Computed values

HSEsol gives TlMn2S4 (space group P2/m) a formation energy of -0.64 eV/atom.

HSE06 gives Ba3 La4 O9 (space group R3) a formation energy of -3.12 eV/atom.

r²SCAN+rVV10 predicts that Ag1 C2 O2 (space group P21/c) has a formation energy of -0.40 eV/atom.

r2SCAN predicts that C2 Ga1 Nb4 (space group P63/mmc) has a formation energy of -0.61 eV/atom.

r2SCAN gives La2 Ni2 Rh1 (space group Cmce) a formation energy of -0.46 eV/atom.

r2SCAN gives Ag8 Pd3 (space group C2/m) a formation energy of -0.07 eV/atom.

r2SCAN gives hexagonal Pd2As a formation energy of -0.36 eV/atom.

HSE06+D3 gives In1 Si1 Te3 (space group P-31m) a formation energy of -0.28 eV/atom.

r2SCAN gives Sc2 Si1 Te1 (space group Cmcm) a formation energy of -1.09 eV/atom.

r2SCAN gives Ac1 Al3 (space group P63/mmc) a formation energy of -0.41 eV/atom.

B3LYP predicts that MgBeGe2P4 (space group I-4) has a formation energy of -0.39 eV/atom.

r2SCAN predicts that C2 Hf1 Zr3 (space group P-3m1) has a formation energy of -0.70 eV/atom.

HSE06 gives As3 Sr2 Zn2 (space group C2/m) a formation energy of -0.90 eV/atom.

vdW-DF-cx predicts that δ-Pd2Al3 has a formation energy of -0.77 eV/atom.

r2SCAN predicts that Ca1 Ga1 Sn1 (space group P63/mmc) has a formation energy of -0.60 eV/atom.

r²SCAN+rVV10 predicts that Pb4 Sn1 Te5 (space group R-3m) has a formation energy of -0.45 eV/atom.